CaBiO2Br [I4mm] by r²SCAN+rVV10 → hole self-trapping energy 0.41 eV, depth of the self-trapped hole's level 1.34 eV